revPBE predicts that a sheet of MoS₂ (uniaxial ε = +1.5% along the shortest lattice translation) (remark: doubtful: the k-points may have missed a band edge, or a crossing of bands) has an electron affinity of 4.3 eV.
PBE gives a sheet of TiSnS2Se2 (remark: doubtful) an electron affinity of 5.3 eV.
r²SCAN gives a sheet of WS₂ (in-plane εxx = εyy = +2%) an electron affinity of 4.4 eV.
r²SCAN predicts that a sheet of BiScSe₂Te (remark: doubtful) has an electron affinity of 4.7 eV.
LDA gives a sheet of ordered Hf₀.₅Zr₀.₅Se₂ (uniaxial strain of +3% parallel to the shortest primitive vector, no Poisson relaxation) an electron affinity of 5.3 eV.
PBEsol gives a sheet of PtHfS₄ (in-plane εxx = εyy = +1%) an electron affinity of 5.2 eV.
PBEsol predicts that a sheet of MoSeTe (in-plane εxx = εyy = +1.2%) (remark: doubtful) has an electron affinity of 4.3 eV.
LDA predicts that a sheet of ordered Sb₂S₁.₅Se₁.₅ has an electron affinity of 5.4 eV.
r²SCAN predicts that a sheet of ordered W₀.₅Mo₀.₅O₃ (in-plane εxx = εyy = -1.5%) (remark: doubtful) has an electron affinity of 8.0 eV.
SCAN predicts that a sheet of SnGeSe4 has an electron affinity of 5.5 eV.
PBE+D3 gives a sheet of ordered In₀.₅Ga₀.₅Te (remark: doubtful) an electron affinity of 4.1 eV.
HSE06 predicts that a sheet of ordered W₀.₅Mo₀.₅Se₂ (uniaxial ΔL/L0 = +2.4% along the in-plane direction orthogonal to a shortest lattice vector) has an electron affinity of 3.7 eV.
HSE06@PBE predicts that a sheet of YLaGeI₂ (in-plane εxx = εyy = -1.5%) (remark: doubtful) has an electron affinity of 4.3 eV.
r²SCAN predicts that a sheet of PbO has an electron affinity of 1.7 eV.
PBEsol predicts that a sheet of ScSbSe2Te has an electron affinity of 5.2 eV.
PBE0@PBE predicts that a sheet of BO₂N (uniaxial ΔL/L0 = -1% along the in-plane direction orthogonal to a shortest lattice vector) (remark: doubtful) has an electron affinity of 5.9 eV.